GeSb2Se2Te2, two-dimensional crystal, in-plane uniaxial ε = +1%, ⊥ shortest lattice translation by DFT (r2SCAN) (remark: doubtful) -> ionization energy 4.53 eV
trigonal CuAg2AuSn2 intermetallic (P-3m1) by PET-OMat-S (machine-learned potential) -> elastic constant C11 81.44 GPa, elastic constant C12 87.63 GPa, elastic constant C13 59.43 GPa, elastic constant C33 71.39 GPa, elastic constant C44 -0.38 GPa
HfGe2SiO8 (P2) by DFT-PBE -> elastic Debye temperature 553.1 K
LiCuInS3 (Imm2), at 6 GPa by DFT-PBE -> lattice constant a 3.425 Å, lattice constant b 4.417 Å, lattice constant c 13.91 Å, density 4.444 g/cm³, mean distance to the nearest neighbour 2.350 Å, shortest distance from Cu to its first shell of neighbours 2.214 Å
tetragonal Mn2CoNi intermetallic (P4/mmm) by DFT-PBEsol -> net moment 2.17 μB/atom
tetragonal ThGeSe (I4/mmm), uniaxial strain ε = -1.2% along [100] by DFT-PBEsol -> density of states within about 0.2 eV of the Fermi level 0.192 states/eV per atom, energy relative to the unstrained cell 1.312 meV/atom, uniaxial stress, positive in tension -1.525 GPa
Sn2PtS3Se3 (Cm), +0.8% biaxial strain in the (001) plane by optB88-vdW -> calculated band gap 0.54 eV
tetragonal ordered Al0.5Ga0.5P (P-4m2) by PBEsol+D3 -> lowest optical phonon at the zone centre (negative if imaginary) 111.6 cm⁻¹